Simulation summary

Formula & Space group & System & Theory & Remark & Result \\
\hline
Ba-Mg-Zn-Ga compound BaMgZnGa2 & F222 & - & r2SCAN+D3(BJ) & - & theoretical band gap 0.00 eV \\
Sc5InYN7 & R3m & - & PET-OMat-S+D3(BJ) (machine-learned potential) & - & elastic constant C44 123.4 GPa; Poisson's ratio (Hill average) 0.219; longitudinal speed of sound in a polycrystal 8.386 km/s; transverse speed of sound in a polycrystal 5.029 km/s; elastic Debye temperature 726.1 K \\
W-Rh-Co compound W2RhCo & I4/mmm & - & SOGGA & - & volume 13.6 Å³/atom \\
BaCdOPo & P6_3mc & under biaxial strain of +1.5% in the (10-10) plane & r2SCAN & doubtful & mean electronic relative permittivity 6.436; long-wavelength refractive index (mean over directions) 2.537 \\
Y-Hf-Zr compound YHfZr2 & Cmmm & - & optB86b-vdW & - & volume 23.9 Å³/atom \\
Au2SbTe & P-6m2 & - & MACE-MPA-0 (machine-learned potential) & - & lowest optical phonon at the zone centre (negative if imaginary) 36.44 cm⁻¹ \\
HKNaP & P3m1 & - & r2SCAN & - & static dielectric constant 11.3 \\
Ta-Ir-Sn compound TaIrSn & F-43m & - & LDA & doubtful: it includes the strain energy of another functional's geometry & formation energy -0.50 eV/atom \\
ordered KBaAs0.5P0.5 & P-4m2 & - & r2SCAN+D3(BJ) & - & highest zone-centre vibration of the computed cell 196.3 cm⁻¹ \\
Zr-Pt-In compound ZrPtIn & P6_3/mmc & - & PET-OMAD-S (machine-learned potential) & - & bulk modulus 141 GPa \\
cesium scandium cadmium bromide CsScCdBr6 & P312 & - & LAK & doubtful: it includes the strain energy of another functional's geometry & formation energy -1.85 eV/atom \\
AgPoRb & P4/nmm & - & PET-MAD-S 1.6 (machine-learned potential) & - & shear modulus (Hill average) 9.84 GPa; Young's modulus (Hill average) 25.61 GPa; elastic constant C11 39.15 GPa; elastic constant C12 8.32 GPa; elastic constant C13 16.38 GPa; elastic constant C33 32.79 GPa \\